Calculated properties

AlAu₃Sr₂Ge₄ (#115), under uniaxial strain of +0.8% in the [001] direction by r2SCAN → near-Fermi-level density of states (DOS, window half-width ≈ 0.2 eV) 0.286 states/eV per atom
La₃S₄ (#166) by optB88-vdW → near-Fermi-level density of states (DOS, window half-width ≈ 0.2 eV) 0.284 states/eV per atom
Sn₆Si₃C (#119), at a pressure of 1 GPa by SG4 (remark: doubtful) → near-Fermi-level density of states (DOS, window half-width ≈ 0.2 eV) 0.200 states/eV per atom
Hg2CdTe3 (P-3m1), on the lattice of Hg2ZnTe3 by PBEsol+D3(BJ) → near-Fermi-level density of states (DOS, window half-width ≈ 0.2 eV) 0.417 states/eV per atom